Computed values

crystal; symmetry; case; theory; lowest optical phonon frequency at Γ (imaginary shown as negative) [cm-1]; average electronic part of the relative permittivity; zero-frequency electronic refractive index (directional average)
ZnAl2SeTe3; P1, triclinic; -2.25% uniaxial strain along [001]; PBEsol; 62.07; 8.314; 2.884